First-principles data

Within r²SCAN+rVV10, one Pd atom on free-standing monolayer 1H-MoS2 with one S vacancy in the upper face, at 6% biaxial tension (where it lands from above, in a periodic sheet of 80 atoms) is found to have a HOMO energy relative to the vacuum level on the atom's side of -5.66 eV and an E<sub>LUMO</sub> − E<sub>vac</sub> (atom side) of -5.18 eV. a near-interface O_i at the Al<sub>0.25</sub>Ga<sub>0.75</sub>N(0001)/Al<sub>2</sub>O<sub>3</sub> interface (5.4 Å into the Al0.25Ga0.75N from interface 2, the N face, (000-1), of Al0.25Ga0.75N against Al2O3, bonded to 2 Al + 2 Ga at charge +2, bonded to 2 Al + 1 N at charge 0) was studied in HSE06 (remark: one site in one model; includes a wider rearrangement of the stack; the defect moves or rebonds away from this site; this method missed its lab check; includes rebonding), where its 1D configuration coordinate offset ΔQ, charge states +2/0 equals 13.9 amu^½ Å. Within rev-vdW-DF2, the dissociation of adsorbed AlH(CH<sub>3</sub>)<sub>2</sub> into adsorbed AlH(CH<sub>3</sub>) and CH<sub>3</sub> on Al-terminated RuAl(100) with 22.3 preadsorbed Ru atoms per nm² (surface cell area 1.07 nm²) (remark: this method missed its lab check on clean surfaces' barriers; the layer has a lower arrangement that the search missed; the program warned about an electronic state; the layer is metastable; further bonds break past the saddle) is found to have a ΔE<sub>TS</sub> relative to the clean surface (gas-phase reference for both) of -2.85 eV. CHCHCCHCHCC adsorbed on Al-terminated NiAl(100) was studied in rev-vdW-DF2 (remark: this method missed its lab check), where its ΔE<sub>f</sub> [CH<sub>4</sub>(g)/H<sub>2</sub>(g) reference] equals 7.08 eV. Within r²SCAN+rVV10, substitutional Pt on the Mo site in α-MoTe<sub>2</sub> (remark: the spin is unsure) is found to have a number of singly occupied orbitals in the +2 charge state of 0.0, a number of singly occupied orbitals in the +1 charge state of 1 and a Pt site-projected magnetic moment inside the PAW augmentation sphere, defect charge +1 of 0.04 μ_B. Au on Ga's site in zinc-blende GaP [F-43m] (charge +1, spin 3/2, about Td symmetry, nucleus: Ga with 4 P at 2.36 Å, 6.67 Å from the atom with the most spin, mean of 12 alike) was studied in HSE06 (remark: the ground state is unsure; the isotropic part lacks core polarization), where its A<sub>iso</sub>(⁶⁹Ga) equals -3.72 MHz and its dipolar hyperfine coupling T(⁶⁹Ga) (A∥ = A<sub>iso</sub> + 2T) equals -0.10 MHz. Within binary-encounter-Bethe (BEB) theory on G0W0 levels//ωB97X-D3(BJ), gaseous Ga(allyl)Me (name: (allyl)(methyl)gallium) (remark: this method missed its lab check) is found to have a peak electron-impact total ionization cross section (TICS) of 15.2 Å². MgZnO2 (Pmc21) with Ce on 6.25% of the Zn sites (1.3×10²¹ cm⁻³) (ordered alloy, periodic array of neutral dopants, at the undoped r2SCAN lattice, no spin-orbit coupling) was studied in r2SCAN (remark: not checked against measurements; dopant states pin the Fermi level, so the carrier count is an estimate), where its mean energy of the minority-spin Ce f level in the conduction band (above the valence band edge) equals 5.38 eV, its bottom of the minority-spin Ce f level in the conduction band (above the valence band edge) equals 4.64 eV, its top of the minority-spin Ce f level in the conduction band (above the valence band edge) equals 6.30 eV, its filling of the minority-spin Ce f level in the conduction band equals 0.0 % and its share on Ce of the minority-spin Ce f level in the conduction band equals 81 %. Within LC-ωPBE, an undercoordinated Si atom with three O neighbours near the interface in model 3 of SiO<sub>2</sub> on Si(001) (3.6 Å into the amorphous SiO2 from interface 2, total charge 0, reaction: Si• + H2S → Si-SH + H) (remark: one path at one site in one model; not checked against measurements) is found to have a barrier for the forward reaction of 0.27 eV, an E<sub>TS</sub> − E<sub>FS</sub> of 0.25 eV and a total-energy change from initial to final state of 0.02 eV. the H-covered 4H-SiC(0001) face (H:Si = 1:1 in the top layer) after 12.2 H per nm² are replaced by I (0.98 nm² surface cell) was studied in r²SCAN+rVV10 (remark: a rebuilt layer, which a real surface needn't reach; from a provisional projection; on the hexagonally stacked one of this polytype's two terraces), where its mean ICOHP per I–Si bond, added I with 1 Si neighbours equals -4.48 eV and its ⟨ICOBI⟩(I–Si), added I, CN_Si = 1 equals 0.78. CHCHCCH adsorbed on the Pt (111) facet was studied in optB88-vdW//rev-vdW-DF2 (remark: the same calculation in rev-vdW-DF2 missed its lab check), where its ΔE<sub>f</sub> [CH<sub>4</sub>(g)/H<sub>2</sub>(g) reference] equals 4.43 eV. Within optB88-vdW on rescaled r²SCAN+rVV10 geometries, cleavage on the (0001) plane of GaSe [P63/mmc] (β-GaS-type structure, cut between atomic planes 3.31 Å apart, with Se outermost on both sides) (remark: not checked against measurements) is found to have a relaxed W<sub>sep</sub> (1×1 cell, total for the two surfaces) of 0.276 J m-2, an unrelaxed work of separation (both surfaces combined) of 0.276 J m-2 and a peak traction for rigid separation, estimated at the r2SCAN+rVV10 peak opening of 1.03 GPa. the aqueous-phase oxidation of Cd(OH)(H<sub>2</sub>O)<sub>2</sub>-SH (a model cluster for CdS) with H<sub>2</sub>O<sub>2</sub> at the Cd-S bond (3 further explicit waters, etchant at 1 mol/L, a second alternative to the lowest path found, multistep oxidation) was studied in ωB97M-V/C-PCM//B3LYP-D4 (remark: this method missed its lab check; a structure keeps a stray imaginary mode; probably too high, as this functional overestimates saddles with a long O-O bond; the metal has fewer neighbors than in many solids, so may react far more easily than its film; the metal may hold too few waters; ωB97M-V's barriers on metals are below measured ones), where its overall free-energy barrier ΔG‡ (25 °C, largest climb from the reactants or any earlier minimum) equals 132.7 kJ mol⁻¹. an SnS-type monolayer of SnGeS2 (Ge and S above, Sn and S below) (relaxed from a polar start) was studied in r²SCAN+rVV10 (remark: not checked against measurements), where its min. Sn-S bond length (Sn CN 5) equals 2.58 Å, its max. Sn-S distance (Sn CN = 5) equals 3.35 Å, its min. Ge-S bond length (Ge CN 5) equals 2.39 Å and its max. Ge-S distance (Ge CN = 5) equals 3.49 Å. Within r²SCAN on HSE06 geometries, the Cd–Cd complex (Cd<sub>In</sub>–Cd<sub>In</sub>) in zinc blende InP [F-43m] (charge -1, spin 1/2, about C2v symmetry, nucleus: P with 3 In at 2.54 to 2.55 Å and 1 Cd at 2.58 Å, 4.14 Å from the atom with the most spin, mean of 2 alike) (remark: probably depends on the cell's size) is found to have a site spin magnetisation (Voronoi-cell integration) of 0.091 electrons. Within r²SCAN+rVV10//rev-vdW-DF2, the reaction Ti(N(CH3)2)2Cl2* + H* → Ti(N(CH3)2)Cl2* + HN(CH3)2* on Al-terminated Al3Ti(110) precovered with 17.1 H per nm² (surface cell area 1.4 nm²) (remark: the same calculation in rev-vdW-DF2 missed its lab check on clean surfaces' barriers; the surface itself rearranges; the layer rearranges into a higher form than its reference, and a lower one may exist; the search may have missed a lower arrangement of the layer) is found to have a ΔE<sub>TS</sub> relative to the clean surface (gas-phase reference for both) of 1.00 eV. Within HSE06, the B–C complex (B<sub>Si</sub>–C<sub>i</sub>) in diamond cubic Si (spin state with total moment 0 μB for defect charge +1 and 1 μB for defect charge 0) (remark: such values missed their lab check) is found to have a ΔE<sub>rel</sub> at q = +1, initial geometry q = 0 of 0.16 eV. Ge(111), with one H on each top Ge atom, after adsorbing 4.8 HCl per nm² (1.25 nm² cell) was studied in r²SCAN+rVV10 (remark: a rebuilt layer, which a real surface needn't reach; this method missed its lab check on level shifts), where its vacuum level shift relative to the unmodified surface, referenced to the electrostatic potential deep in the slab equals 0.77 eV. Within HSE06, substitutional Mg on the Sc site in cubic Sc<sub>2</sub>O<sub>3</sub> (6-coordinate Sc site, mean Sc–O bond length 2.12 Å, spin-only moments 1 μB (charge 0) and 0 μB (charge -1), charge 0 in a higher-lying local minimum) (remark: the same atoms are lower as another defect; from an extrapolated curve; such barriers missed their lab check, and real ones can be far lower) is found to have a classical h⁺ capture barrier (CCD curve crossing, q<sub>initial</sub> = -1) of 0.06 eV and a non-radiative hole-capture barrier by Marcus theory, starting from charge state -1 of 0.09 eV. the reaction Ti(HCl)CpNCl* → TiCpNCl* + HCl* on N/Ti-terminated TiN(100) was studied in optB88-vdW//rev-vdW-DF2 (remark: the same calculation in rev-vdW-DF2 missed its lab check; no saddle was found on the path; a reactant or product has no intact minimum), where its E<sub>max</sub>(proposed path) − E(adsorbed reactant) equals 0.21 eV. Within r2SCAN, Ho-substituted m-phase ZrO<sub>2</sub> (P21/c) with a Ho cation fraction of 12.5% and a compensating O-vacancy fraction of 3.12% (fully relaxed, single Zr<sub>28</sub>Ho<sub>4</sub>O<sub>62</sub> SQS) is found to have a direction-averaged clamped-strain static permittivity of 19.8, a minimum principal static dielectric constant (clamped, constant strain) of 17.1, an intermediate principal component of the static permittivity tensor (clamped) of 20.3 and a highest principal static k value at fixed strain of 22.0. the elementary step Ni(CH<sub>2</sub>CHCH<sub>2</sub>)<sub>2</sub>(ads) → Ni(CH<sub>2</sub>CHCH<sub>2</sub>)(CH<sub>2</sub>CCH<sub>2</sub>)(ads) + H(ads) on N(CH<sub>3</sub>)<sub>2</sub>-precovered (2.9 nm⁻²) δ-Ni<sub>2</sub>Si(100) with Ni termination, indexed in the b < a < c setting (surface cell area 1.05 nm²) was studied in RPBE//rev-vdW-DF2 (remark: the layer rearranges into a higher form than its reference, and a lower one may exist; it binds differently on the clean surface), where its ΔE<sub>TS</sub> relative to the clean surface (gas-phase reference for both) equals 2.07 eV. the wet-etch step in which HF and H<sub>3</sub>O⁺ in water jointly break the Ge-O bond of the SiGe cluster model Ge(SiH<sub>3</sub>)<sub>3</sub>-OH (associative route in 1 M pre-associated etchant with 3 extra explicit solvent waters) was studied in LC-ωPBE-D3(BJ)/SMD//B3LYP-D4 (remark: this method missed its lab check), where its Gibbs energy change ΔG for forming the prereaction complex from the separated reactants at 25 °C equals 7.3 kJ mol⁻¹, its G(adduct intermediate) − G(separated reactants) at 25 °C equals 13.2 kJ mol⁻¹ and its ΔG(separated reactants → product complex) at 25 °C equals 7.4 kJ mol⁻¹. initially unpassivated palladium (111) surface with oxygen adsorbed to an areal density of 22.9 atoms/nm² (0.79 nm² surface cell) was studied in r²SCAN+rVV10 (remark: a rebuilt layer, which a real surface needn't reach; its electronic state is in doubt; r2SCAN+rVV10's magnetism here may be an artefact), where its mean net atomic charge (Bader) of added O with 3 Pd neighbours equals -0.79 e and its d(O-Pd), mean for added O bonded to 3 Pd equals 1.967 Å. Within HISS, hydrogen interstitial (H_i) in amorphous In-Si oxide with In:Si = 5:1 (averaged across sites, E<sub>F</sub> at the CBM, relative to half the H<sub>2</sub> energy) (remark: a learned potential made the glass; not checked against measurements; some of its traps are shallow in r2SCAN, and may ionise in a larger cell) is found to have a ΔE<sub>f</sub> (charge -1) of 0.20 eV. Within HSE06, an O vacancy with added F near the interface of monoclinic HfO<sub>2</sub>(001) on amorphous SiO<sub>2</sub> (in the amorphous SiO<sub>2</sub>, 2.0 Å away from interface 1) (remark: one site in one model; the passivant doesn't stay bonded at the defect; this method missed its lab check) is found to have an A<sub>iso</sub>(29Si) of the atom with the highest spin population, q = 0 of -1378.1 MHz. An O vacancy with added H (charge +1; 0.5 Å into the amorphous HfO2 from the interface; nearest its centre are H at 0.0 Å, Hf at 1.9 Å and O at 2.7 Å) in a stack of amorphous HfO2 on amorphous Al2O3 was studied in PBEsol on HSE06 geometries (remark: atoms' shifts narrowly missed their lab check; one small model of the interface; includes a wider rearrangement of the stack; atoms move off their sites), where its defect-induced initial-state O 1s binding-energy shift for one atom 3.2 Å from the defect center (lower-valued of 2 site types at that distance) equals 0.12 eV, its change in O 1s binding energy on introducing the defect (initial-state model, single atom, higher in value of 2 kinds of site 3.2 Å from the defect centre) equals 0.20 eV, its defect-induced initial-state Al 2p core-level shift for one atom 3.3 Å from the defect center equals 0.11 eV and its defect-induced initial-state O 1s core-level shift for one atom 3.4 Å from the defect center equals -0.19 eV. A Hf atom (in a molecule with no bond to the surface; bonded to 12 C) of intact adsorbed HfCp2Me2 on a-Al<sub>2</sub>O<sub>3</sub> with OH coverage of 7.2 nm⁻² (areal coverage of 0.90 per square nanometer) was studied in r²SCAN on r²SCAN+rVV10 geometries (remark: one small patch, and a learned potential made the glass; the surface is metastable, as it has a lower form), where its net Bader charge of the hafnium atom in the ground state equals 2.12 e, its net Bader charge of the core-ionized hafnium atom, core-hole charge included equals 2.00 e and its increase in the adsorbate's Bader electron population with the core hole (an overestimate of the charge transfer) equals 0.06. the homogeneous gas reaction in which ZrH<sub>3</sub>Cl and AlH<sub>3</sub> swap ligands to yield ZrH<sub>4</sub> and AlH<sub>2</sub>Cl was studied in PW6B95-D3(BJ)//ωB97X-D3(BJ) (remark: not checked against measurements), where its 298 K reaction enthalpy equals 62.1 kJ mol⁻¹. Within r²SCAN on HSE06 geometries, the Sc–vacancy complex (Sc<sub>Hf</sub>–v<sub>O</sub>) in m-HfO<sub>2</sub> (charge +2, spin 1/2, on the O site with 3 Hf at a mean 2.08 Å, about C1 symmetry, nucleus: O with 2 Hf at 2.04 to 2.16 Å and 1 Sc at 2.10 Å, 2.53 Å from the atom with the most spin) is found to have a ¹⁷O quadrupolar coupling constant C<sub>Q</sub> of 1.98 MHz and a site spin magnetisation (Voronoi-cell integration) of 0.138 electrons. a single Y adatom on bare β-Mo2N(001) was studied in r²SCAN+rVV10 (remark: this method missed its lab check on barriers; the slab's magnetism may be an artefact), where its surface migration energy by the hopping mechanism, easiest direction equals 0.850 eV. Within PBEsol, Ta_6 cluster adsorbed on Rh(111) (lowest-energy isomer identified, without surface reaction) (remark: the same calculation in r2SCAN+rVV10 missed its lab check; a larger cell may hold a lower, longer shape) is found to have a cluster binding energy per atom vs. separated adatoms on the surface (positive = bound) of -0.18 eV, a dissociation energy for loss of one atom as an isolated adatom of 0.01 eV, an excess energy per atom relative to the bulk metal of 0.41 eV, a binding energy per atom relative to free atoms (positive = bound) of 8.52 eV, an energy required to break up into separate 4- and 2-atom clusters on the surface of 0.37 eV and an energy required to break up into separate 3- and 3-atom clusters on the surface of 0.56 eV.